Calculated properties

Compound & Case & Method & Remark & log10 of the forward rate constant in s⁻¹ at 200 °C, per site at unit coverages & log10 of the forward rate constant in s⁻¹ at 300 °C, per site at unit coverages & log10 of the forward rate constant in s⁻¹ at 400 °C, per site at unit coverages & log10 of the reverse reaction rate per site in s⁻¹ at unit coverages and 300 °C \\
\hline
reaction Ru(CH2CHCHCH2)(PhEt)* + O* → Ru(CH2CHCHCH2)* + cyclo[C(CH2CH3)CH(O)CHCHCHCH]* on Ru(10-11) & PhEt: ethylbenzene & harmonic transition-state theory on rev-vdW-DF2 & this method missed its lab check on barriers; a lower path, on which other bonds change too, may exist; further bonds break past the saddle & -25.0 & -18.1 & -13.2 & -9.5 \\